DFT results

Within r2SCAN, oxygen vacancy, low-density amorphous InGaZnO4, 5.53 g/cc (168-atom supercell, sample 4) (remark: a learned potential made the glass; not checked against measurements) is found to have a mean relative energy of all O-site configurations, each locally relaxed only, vs. the lowest-energy structure found, charge +2 of 1.45 eV and a standard deviation of the energy over all oxygen sites, charge +2, each only locally relaxed of 0.72 eV. Within r²SCAN ΔSCF on r²SCAN+rVV10 geometries, a Si atom (in C4H12NSi; bonded to 2 H and N, and to O of the surface) of the adsorbed product of the step O-H* + SiH2(NHtBu)2 → O-SiH2(NHtBu)* + tBuNH2 on amorphous SiO2 with 4.1 OH per nm² (coverage 0.69 per nm²) (remark: its lab check passed, but had no case like this; one small patch, and a learned potential made the glass; the surface is metastable, as it has a lower form; the product may have lower forms) is found to have a Si 2p3/2 BE (vs. E_vac of the adsorbate-free surface, one-point calibration to experiment) of 107.46 eV, a XPS chemical shift of Si 2p3/2 from the substrate component of -1.40 eV, an initial-state contribution to the Si 2p3/2 core-level shift relative to the substrate peak of -1.37 eV and a Si 2p3/2 final-state shift vs. the substrate line of -0.03 eV. Within r²SCAN on r²SCAN+rVV10 geometries, intact adsorbed CF3COOH on bare Si(100), with buckled dimers (p(2×2)) (coverage 0.85 per nm²) (remark: at best metastable, as a reacted form is lower) is found to have a change in the vacuum energy level from the adsorbate-free to the adsorbate-covered surface of 0.11 eV. Within r²SCAN on HSE06 geometries, the point defect Sc(Hf) in baddeleyite-type hafnium dioxide (charge 0, spin 1/2, about C1 symmetry, nucleus: O with 2 Hf at 2.14 to 2.23 Å and 1 Sc at 2.19 Å, with the most spin) (remark: a lower, rearranged state exists; in a test radical the isotropic part was over 25% off the all-electron value) is found to have a ¹⁷O isotropic hyperfine coupling constant of -79.7 MHz and an anisotropic ¹⁷O hyperfine coupling constant b (A∥ = a + 2b) of -102 MHz. An O atom (bonded to 1 Zn at 1.98 Å and 3 In at 2.08 to 2.16 Å; 6.6 Å into the amorphous In3GaZn2O8 from the interface) in a stack of amorphous Al2O3 on amorphous In3GaZn2O8 was studied in HSE06 ΔSCF (remark: atoms' shifts narrowly missed their lab check; one small model of the interface), where its O 1s XPS peak shift towards higher binding energy from the average position inside the amorphous In3GaZn2O8 equals 0.02 eV. CH2CNHCH_ads on ruthenium (0001) was studied in r²SCAN+rVV10//rev-vdW-DF2 (remark: the same calculation in rev-vdW-DF2 missed its lab check), where its reaction energy to form it from the gases CH4, NH3 and H2 equals 3.00 eV.